Cs4ZnGa2SnTe8 in P2, monoclinic was studied in DFT (r2SCAN), where its total magnetic moment per atom equals 0.00 μ_B/atom.